gaseous AsF2, name: arsenic difluoride; binary-encounter-Bethe (BEB) theory on G0W0 levels//ωB97X-D3(BJ) (remark: not checked against measurements); total electron-impact ionization cross section at 70 eV: 5.49 Å²; total electron-impact ionization cross section at 100 eV: 5.63 Å²; total electron-impact ionization cross section at 200 eV: 4.87 Å²; total electron-impact ionization cross section at 500 eV: 3.08 Å²; total electron-impact ionization cross section at 1000 eV: 1.93 Å²
clean a-Al₂O₃ slab, C atom (bonded to 3 H and N; one of 2 alike) of intact adsorbed HNMe2, coverage 0.90 per nm²; r2SCAN ΔSCF on r2SCAN+rVV10 geometries (remark: one small patch, and a learned potential made the glass); C 1s BE (vs. E_vac of the adsorbate-free surface, one-point calibration to experiment): 292.30 eV